Calculations on ZnAu2O4 in I41/amd with r2SCAN yield a F$_{vib}$(50 K) of 62 meV atom⁻¹, a F$_{vib}$(100 K) of 59 meV atom⁻¹, a F$_{vib}$(200 K) of 46 meV atom⁻¹, a F$_{vib}$(298 K) of 25 meV atom⁻¹, a F$_{vib}$(600 K) of -75 meV atom⁻¹ and a F$_{vib}$(1000 K) of -264 meV atom⁻¹.
With r2SCAN, we obtain for barium magnesium silicide (Ba$_{2}$Mg$_{3}$Si$_{4}$) in C2/m a F$_{vib}$(50 K) of 36 meV atom⁻¹, a F$_{vib}$(100 K) of 33 meV atom⁻¹, a F$_{vib}$(200 K) of 17 meV atom⁻¹, a F$_{vib}$(298 K) of -9 meV atom⁻¹, a F$_{vib}$(600 K) of -132 meV atom⁻¹ and a F$_{vib}$(1000 K) of -354 meV atom⁻¹.
Calculations on AsF$_{5}$ in P6$_{3}$/mmc with r2SCAN+rVV10 yield a F$_{vib}$(50 K) of 62 meV atom⁻¹, a F$_{vib}$(100 K) of 57 meV atom⁻¹, a F$_{vib}$(200 K) of 39 meV atom⁻¹, a F$_{vib}$(298 K) of 14 meV atom⁻¹, a F$_{vib}$(600 K) of -100 meV atom⁻¹ and a F$_{vib}$(1000 K) of -307 meV atom⁻¹.
With r2SCAN, we obtain for ordered PtCd$_{0.5}$Zn$_{0.5}$ in P4/mmm a F$_{vib}$(50 K) of 22 meV atom⁻¹, a F$_{vib}$(100 K) of 17 meV atom⁻¹, a F$_{vib}$(200 K) of -8 meV atom⁻¹, a F$_{vib}$(298 K) of -44 meV atom⁻¹, a F$_{vib}$(600 K) of -199 meV atom⁻¹ and a F$_{vib}$(1000 K) of -464 meV atom⁻¹.
Calculations on Tl6TeO12 in R-3 with r2SCAN yield a F$_{vib}$(50 K) of 54 meV atom⁻¹, a F$_{vib}$(100 K) of 51 meV atom⁻¹, a F$_{vib}$(200 K) of 38 meV atom⁻¹, a F$_{vib}$(298 K) of 16 meV atom⁻¹, a F$_{vib}$(600 K) of -90 meV atom⁻¹ and a F$_{vib}$(1000 K) of -287 meV atom⁻¹.
Calculations on yttrium scandium iridium oxide (YScIrO$_{6}$) in P$\bar{3}$1c with r2SCAN yield a F$_{vib}$(50 K) of 67 meV atom⁻¹, a F$_{vib}$(100 K) of 66 meV atom⁻¹, a F$_{vib}$(200 K) of 57 meV atom⁻¹, a F$_{vib}$(298 K) of 41 meV atom⁻¹, a F$_{vib}$(600 K) of -44 meV atom⁻¹ and a F$_{vib}$(1000 K) of -212 meV atom⁻¹.
With r2SCAN, we obtain for Ti3Zn3O in Fd-3m a F$_{vib}$(50 K) of 43 meV atom⁻¹, a F$_{vib}$(100 K) of 41 meV atom⁻¹, a F$_{vib}$(200 K) of 28 meV atom⁻¹, a F$_{vib}$(298 K) of 5 meV atom⁻¹, a F$_{vib}$(600 K) of -105 meV atom⁻¹ and a F$_{vib}$(1000 K) of -310 meV atom⁻¹.
With r2SCAN, we obtain for MgIn2O4 in P4122 a F$_{vib}$(50 K) of 64 meV atom⁻¹, a F$_{vib}$(100 K) of 63 meV atom⁻¹, a F$_{vib}$(200 K) of 54 meV atom⁻¹, a F$_{vib}$(298 K) of 38 meV atom⁻¹, a F$_{vib}$(600 K) of -48 meV atom⁻¹ and a F$_{vib}$(1000 K) of -217 meV atom⁻¹.
With r2SCAN+rVV10, we obtain for sodium strontium arsenide (NaSrAs) in P$\bar{6}$2m a F$_{vib}$(50 K) of 24 meV atom⁻¹, a F$_{vib}$(100 K) of 20 meV atom⁻¹, a F$_{vib}$(200 K) of -3 meV atom⁻¹, a F$_{vib}$(298 K) of -37 meV atom⁻¹, a F$_{vib}$(600 K) of -185 meV atom⁻¹ and a F$_{vib}$(1000 K) of -442 meV atom⁻¹.
With r2SCAN+rVV10, we obtain for Sr4P2O in Cmce a F$_{vib}$(50 K) of 30 meV atom⁻¹, a F$_{vib}$(100 K) of 25 meV atom⁻¹, a F$_{vib}$(200 K) of 3 meV atom⁻¹, a F$_{vib}$(298 K) of -30 meV atom⁻¹, a F$_{vib}$(600 K) of -172 meV atom⁻¹ and a F$_{vib}$(1000 K) of -421 meV atom⁻¹.
Calculations on zirconium tantalum carbide (ZrTaC$_{2}$) in R$\bar{3}$m with r2SCAN yield a F$_{vib}$(50 K) of 70 meV atom⁻¹, a F$_{vib}$(100 K) of 68 meV atom⁻¹, a F$_{vib}$(200 K) of 59 meV atom⁻¹, a F$_{vib}$(298 K) of 43 meV atom⁻¹, a F$_{vib}$(600 K) of -40 meV atom⁻¹ and a F$_{vib}$(1000 K) of -207 meV atom⁻¹.
Calculations on EuCuSeF in P4/nmm with r2SCAN yield a F$_{vib}$(50 K) of 26 meV atom⁻¹, a F$_{vib}$(100 K) of 20 meV atom⁻¹, a F$_{vib}$(200 K) of -3 meV atom⁻¹, a F$_{vib}$(298 K) of -38 meV atom⁻¹, a F$_{vib}$(600 K) of -188 meV atom⁻¹ and a F$_{vib}$(1000 K) of -447 meV atom⁻¹.
Calculations on strontium niobium oxide (SrNb$_{2}$O$_{6}$) in C2/m with r2SCAN yield a F$_{vib}$(50 K) of 67 meV atom⁻¹, a F$_{vib}$(100 K) of 65 meV atom⁻¹, a F$_{vib}$(200 K) of 55 meV atom⁻¹, a F$_{vib}$(298 K) of 37 meV atom⁻¹, a F$_{vib}$(600 K) of -53 meV atom⁻¹ and a F$_{vib}$(1000 K) of -227 meV atom⁻¹.
Calculations on Rb$_{3}$(CO$_{3}$)F in R$\bar{3}$c with r2SCAN yield a F$_{vib}$(50 K) of 63 meV atom⁻¹, a F$_{vib}$(100 K) of 58 meV atom⁻¹, a F$_{vib}$(200 K) of 37 meV atom⁻¹, a F$_{vib}$(298 K) of 7 meV atom⁻¹, a F$_{vib}$(600 K) of -120 meV atom⁻¹ and a F$_{vib}$(1000 K) of -342 meV atom⁻¹.
Calculations on chalcopyrite-type BeSiP$_{2}$ with r2SCAN yield a F$_{vib}$(50 K) of 71 meV atom⁻¹, a F$_{vib}$(100 K) of 70 meV atom⁻¹, a F$_{vib}$(200 K) of 64 meV atom⁻¹, a F$_{vib}$(298 K) of 51 meV atom⁻¹, a F$_{vib}$(600 K) of -25 meV atom⁻¹ and a F$_{vib}$(1000 K) of -180 meV atom⁻¹.
Calculations on Sn2OF5 in C2/m with r2SCAN yield a F$_{vib}$(50 K) of 52 meV atom⁻¹, a F$_{vib}$(100 K) of 49 meV atom⁻¹, a F$_{vib}$(200 K) of 35 meV atom⁻¹, a F$_{vib}$(298 K) of 12 meV atom⁻¹, a F$_{vib}$(600 K) of -96 meV atom⁻¹ and a F$_{vib}$(1000 K) of -297 meV atom⁻¹.
With r2SCAN, we obtain for olivine-type Mg$_{2}$SiS$_{4}$ in Pnma a F$_{vib}$(50 K) of 49 meV atom⁻¹, a F$_{vib}$(100 K) of 48 meV atom⁻¹, a F$_{vib}$(200 K) of 36 meV atom⁻¹, a F$_{vib}$(298 K) of 16 meV atom⁻¹, a F$_{vib}$(600 K) of -87 meV atom⁻¹ and a F$_{vib}$(1000 K) of -280 meV atom⁻¹.
With r2SCAN, we obtain for ordered Ta$_{1.8}$Nb$_{0.2}$O$_{5}$ in I$\bar{4}$ a F$_{vib}$(50 K) of 69 meV atom⁻¹, a F$_{vib}$(100 K) of 67 meV atom⁻¹, a F$_{vib}$(200 K) of 58 meV atom⁻¹, a F$_{vib}$(298 K) of 40 meV atom⁻¹, a F$_{vib}$(600 K) of -48 meV atom⁻¹ and a F$_{vib}$(1000 K) of -220 meV atom⁻¹.
With r2SCAN, we obtain for Ti$_{4}$CN$_{3}$ in Pm$\bar{3}$m a F$_{vib}$(50 K) of 76 meV atom⁻¹, a F$_{vib}$(100 K) of 76 meV atom⁻¹, a F$_{vib}$(200 K) of 70 meV atom⁻¹, a F$_{vib}$(298 K) of 59 meV atom⁻¹, a F$_{vib}$(600 K) of -10 meV atom⁻¹ and a F$_{vib}$(1000 K) of -157 meV atom⁻¹.
With r2SCAN, we obtain for SrTaAsO$_{6}$ in P312 a F$_{vib}$(50 K) of 71 meV atom⁻¹, a F$_{vib}$(100 K) of 69 meV atom⁻¹, a F$_{vib}$(200 K) of 59 meV atom⁻¹, a F$_{vib}$(298 K) of 42 meV atom⁻¹, a F$_{vib}$(600 K) of -43 meV atom⁻¹ and a F$_{vib}$(1000 K) of -212 meV atom⁻¹.
With r2SCAN, we obtain for scheelite-type NaTcO4 in I41/a a F$_{vib}$(50 K) of 68 meV atom⁻¹, a F$_{vib}$(100 K) of 65 meV atom⁻¹, a F$_{vib}$(200 K) of 52 meV atom⁻¹, a F$_{vib}$(298 K) of 30 meV atom⁻¹, a F$_{vib}$(600 K) of -70 meV atom⁻¹ and a F$_{vib}$(1000 K) of -257 meV atom⁻¹.
Calculations on CoSbS in P213 with r2SCAN yield a F$_{vib}$(50 K) of 42 meV atom⁻¹, a F$_{vib}$(100 K) of 40 meV atom⁻¹, a F$_{vib}$(200 K) of 27 meV atom⁻¹, a F$_{vib}$(298 K) of 5 meV atom⁻¹, a F$_{vib}$(600 K) of -105 meV atom⁻¹ and a F$_{vib}$(1000 K) of -309 meV atom⁻¹.
Calculations on cesium manganese chloride (Cs$_{4}$Mn$_{3}$Cl$_{10}$) in I4/mmm with r2SCAN+U+rVV10 yield a F$_{vib}$(50 K) of 22 meV atom⁻¹, a F$_{vib}$(100 K) of 16 meV atom⁻¹, a F$_{vib}$(200 K) of -10 meV atom⁻¹, a F$_{vib}$(298 K) of -47 meV atom⁻¹, a F$_{vib}$(600 K) of -206 meV atom⁻¹ and a F$_{vib}$(1000 K) of -476 meV atom⁻¹.
With r2SCAN, we obtain for Gd$_{2}$Si$_{2}$O$_{7}$ in P$\bar{1}$ a F$_{vib}$(50 K) of 82 meV atom⁻¹, a F$_{vib}$(100 K) of 80 meV atom⁻¹, a F$_{vib}$(200 K) of 71 meV atom⁻¹, a F$_{vib}$(298 K) of 56 meV atom⁻¹, a F$_{vib}$(600 K) of -24 meV atom⁻¹ and a F$_{vib}$(1000 K) of -183 meV atom⁻¹.